{"formula": "In₂SSe", "sg": "Pmn2₁", "xc": "DFT-PBEsol", "transverse elastic wave velocity in the polycrystal [km/s]": 1.843, "Debye temperature from elastic constants [K]": 209.9}
{"formula": "GaInS₂", "case": "isolated sheet, using the InGaSe₂ cell parameters", "xc": "WC", "remark": "doubtful", "directional harmonic mean hole mass ⟨1/m_h*⟩⁻¹ [m0]": 2.578}
{"formula": "O₆Sr₂TaTi", "sg": "P4/mmm", "xc": "SevenNet-0 (machine-learned potential)", "formation energy from the elements [eV atom⁻¹]": -3.1}
{"formula": "GeSi₃", "sg": "R3̄m", "xc": "GFN1-xTB (tight binding)", "K_0 [GPa]": 81}
{"formula": "NiCu5", "sg": "C2/m", "xc": "WC", "average DOS within approximately ±0.2 eV of the Fermi level [states/eV per atom]": 0.422}
{"formula": "Co2FeMg", "sg": "Fm-3m", "xc": "EAM (force field)", "frequency of the lowest Γ-point optical mode (negative values denote imaginary frequencies) [1/cm]": 167.9}
{"formula": "CdTe₂Zn", "sg": "P3m1", "xc": "PBE+D3(BJ)", "computed band gap E_g [eV]": 0.8}
{"formula": "Cs₂GeCl₆ (caesium hexachlorogermanate)", "sg": "Fm3̄m", "case": "-1.5% (001) biaxial strain", "xc": "DFT-PBEsol", "static dielectric constant ε_0": 6}